Computed values

According to r²SCAN, Fe2ScCaSi2C in Cm has a 2p orbital population per C atom (occupied states) of 3.4 and an occupied C 2p band center relative to the Fermi level of -3.79 eV.
According to r2SCAN+rVV10, Y2MnTe4 in Fd-3m has a 4d orbital population per Y atom (occupied states) of 1.8, a 3d orbital population per Mn atom (occupied states) of 5.3, a centroid of the occupied Mn 3d PDOS (E_VBM = 0) of -3.29 eV, a 5s orbital population per Te atom (occupied states) of 1.7, a centroid of the occupied Te 5s PDOS (E_VBM = 0) of -10.47 eV and a 5p orbital population per Te atom (occupied states) of 4.7.
At the r2SCAN+rVV10 level, Pb5H2Cl12 in P-1 shows a 6s orbital population per Pb atom (occupied states) of 2.0, a centroid of the occupied Pb 6s PDOS (E_VBM = 0) of -5.85 eV, a 6p orbital population per Pb atom (occupied states) of 1.2, a 1s orbital population per H atom (occupied states) of 0.5, a centroid of the occupied H 1s PDOS (E_VBM = 0) of -5.57 eV and a 3p orbital population per Cl atom (occupied states) of 5.4.
According to r2SCAN+rVV10, BiLa4Se2S in Imma has a 5d orbital population per La atom (occupied states) of 2.1, a 4f orbital population per La atom (occupied states) of 0.2, an occupied La 4f band center relative to the Fermi level of -2.15 eV, a 6s orbital population per Bi atom (occupied states) of 1.5, an occupied Bi 6s band center relative to the Fermi level of -10.94 eV and a 6p orbital population per Bi atom (occupied states) of 3.6.
At the r²SCAN level, Pd7YP2 in I4/mmm shows a 4d orbital population per Y atom (occupied states) of 2.0, an occupied Y 4d band center relative to the Fermi level of -3.19 eV, a 4d orbital population per Pd atom (occupied states) of 9.2, an occupied Pd 4d band center relative to the Fermi level of -3.51 eV, a 3p orbital population per P atom (occupied states) of 3.5 and an occupied P 3p band center relative to the Fermi level of -5.39 eV.
At the r²SCAN level, NbTiEuNaO6F in Imma shows a 4d orbital population per Nb atom (occupied states) of 2.5, a centroid of the occupied Nb 4d PDOS (E_VBM = 0) of -3.62 eV, a 2p orbital population per O atom (occupied states) of 4.9, a centroid of the occupied O 2p PDOS (E_VBM = 0) of -2.18 eV, a 2p orbital population per F atom (occupied states) of 5.6 and a centroid of the occupied F 2p PDOS (E_VBM = 0) of -4.82 eV.
According to r²SCAN, Ta2YSi2 in I4/mmm has a 4d orbital population per Y atom (occupied states) of 2.1, an occupied Y 4d band center relative to the Fermi level of -2.71 eV, a 5d orbital population per Ta atom (occupied states) of 4.1, an occupied Ta 5d band center relative to the Fermi level of -2.25 eV, a 3p orbital population per Si atom (occupied states) of 3.0 and an occupied Si 3p band center relative to the Fermi level of -3.40 eV.
According to r2SCAN+U, Bi7Fe3Ti3O21 in Cm has a 6s orbital population per Bi atom (occupied states) of 1.7, a centroid of the occupied Bi 6s PDOS (E_VBM = 0) of -8.73 eV, a 6p orbital population per Bi atom (occupied states) of 1.3, a centroid of the occupied Bi 6p PDOS (E_VBM = 0) of -3.82 eV, a 3d orbital population per Fe atom (occupied states) of 5.7 and a centroid of the occupied Fe 3d PDOS (E_VBM = 0) of -5.64 eV.